DFT results

r2SCAN+rVV10 run on HNMe2 adsorbed on aminated monoclinic HfO2(001), with 3.8 bridging NH2 and 3.8 bridging OH per nm², adsorbed without dissociation, 0.95/nm² (remark: the surface is metastable, as it has a lower form) finished: deformation energy of the surface = 0.31 eV, deformation energy of the adsorbate = 0.06 eV, interaction energy of the deformed adsorbate and surface = -1.26 eV, nonlocal dispersion term of the adsorption energy = -0.34 eV
r2SCAN+rVV10 run on thiophene adsorbed on dried amorphous SiO2, with strained, exposed Si and 1.4 free OH per nm², adsorbed without dissociation, 0.69/nm² (remark: one small patch, and a learned potential made the glass; the surface is metastable, as it has a lower form) finished: deformation energy of the surface = 0.02 eV, deformation energy of the adsorbate = 0.00 eV, interaction energy of the deformed adsorbate and surface = -0.65 eV, nonlocal dispersion term of the adsorption energy = -0.34 eV
r2SCAN+rVV10 run on HI on unpassivated TiN(100), adsorbed without dissociation, 0.86/nm² (remark: the program warned about an electronic state; at best metastable, as a reacted form is lower in r2SCAN+rVV10) finished: deformation energy of the surface = 0.01 eV, deformation energy of the adsorbate = 0.01 eV, interaction energy of the deformed adsorbate and surface = -0.45 eV, nonlocal dispersion term of the adsorption energy = -0.21 eV, zero-point energy change on adsorption = 0.03 eV, highest harmonic wavenumber of the adsorbate = 2135 cm-1
r2SCAN+rVV10 run on EtNH2 adsorbed on fluorinated α-Al2O3(0001), with 15.3 bridging F per nm², adsorbed without dissociation, 0.73/nm² finished: deformation energy of the surface = 0.05 eV, deformation energy of the adsorbate = 0.00 eV, interaction energy of the deformed adsorbate and surface = -0.37 eV, nonlocal dispersion term of the adsorption energy = -0.19 eV
r2SCAN+rVV10 run on ZnMe2 adsorbed on bare cubic TaN(100), distorted, coverage 0.65 per nm², intact (remark: the thin slab distorts; the surface is metastable, as it has a lower form) finished: deformation energy of the surface = 0.32 eV, deformation energy of the adsorbate = 0.66 eV, interaction energy of the deformed adsorbate and surface = -2.24 eV, nonlocal dispersion term of the adsorption energy = -0.49 eV
r2SCAN+rVV10 run on AlMe2Cl adsorbed on AlN(0001), with NH2 on three in four of the top Al atoms and NH3 on the rest, adsorbed without dissociation, 1.00/nm² (remark: the slab has an unscreened polarization field) finished: deformation energy of the surface = 0.57 eV, deformation energy of the adsorbate = 0.70 eV, interaction energy of the deformed adsorbate and surface = -2.68 eV, nonlocal dispersion term of the adsorption energy = -0.36 eV
r2SCAN+rVV10 run on CH3F adsorbed on Si(100)-(2×1), with one OH and one H on each dimer, and every OH on the same side of the row, coverage 0.85 per nm², intact finished: deformation energy of the surface = 0.04 eV, deformation energy of the adsorbate = 0.00 eV, interaction energy of the deformed adsorbate and surface = -0.38 eV, nonlocal dispersion term of the adsorption energy = -0.13 eV, zero-point energy change on adsorption = 0.03 eV, highest harmonic wavenumber of the adsorbate = 3155 cm-1
r2SCAN+rVV10 run on GeH4 adsorbed on Ru(0001), with a full layer of H in fcc hollows, coverage 0.99 per nm², intact finished: deformation energy of the surface = 0.00 eV, deformation energy of the adsorbate = 0.00 eV, interaction energy of the deformed adsorbate and surface = -0.23 eV, nonlocal dispersion term of the adsorption energy = -0.17 eV, zero-point energy change on adsorption = 0.02 eV, highest harmonic wavenumber of the adsorbate = 2165 cm-1
r2SCAN+rVV10 run on atomic H adsorbed on bare Ge(111), with adatoms and rest atoms (2×2), 0.60 adsorbates per nm² (remark: the gap nearly closes, so it's sensitive to the cell and method) finished: deformation energy of the surface = 0.60 eV, interaction energy of the deformed adsorbate and surface = -3.30 eV, nonlocal dispersion term of the adsorption energy = -0.01 eV, zero-point energy change on adsorption = 0.20 eV, highest harmonic wavenumber of the adsorbate = 2032 cm-1
r2SCAN+rVV10 run on H2S adsorbed on GaAs(100)-(2×2), ending in As-S pairs, coverage 0.78 per nm², intact finished: deformation energy of the surface = 0.00 eV, deformation energy of the adsorbate = 0.00 eV, interaction energy of the deformed adsorbate and surface = -0.38 eV, nonlocal dispersion term of the adsorption energy = -0.15 eV, zero-point energy change on adsorption = 0.04 eV, highest harmonic wavenumber of the adsorbate = 2675 cm-1
r2SCAN+rVV10 run on HF on the monoclinic ZrO₂(1̄11) facet, hydroxylated with 2.3 terminal and 2.3 bridging OH per nm² and carrying 2.3 H₂O per nm², adsorbed without dissociation, 0.75/nm² (remark: at best metastable, as a reacted form is lower in r2SCAN+rVV10) finished: deformation energy of the surface = 0.17 eV, deformation energy of the adsorbate = 0.16 eV, interaction energy of the deformed adsorbate and surface = -1.16 eV, nonlocal dispersion term of the adsorption energy = -0.07 eV, zero-point energy change on adsorption = 0.07 eV, highest harmonic wavenumber of the adsorbate = 2565 cm-1
r2SCAN+rVV10 run on Sn(NMe2)4 adsorbed on Mo(110), with half a layer of O in threefold hollows (2×1), adsorbed without dissociation, 0.89/nm² finished: deformation energy of the surface = 0.60 eV, deformation energy of the adsorbate = 1.43 eV, interaction energy of the deformed adsorbate and surface = -4.90 eV, nonlocal dispersion term of the adsorption energy = -1.33 eV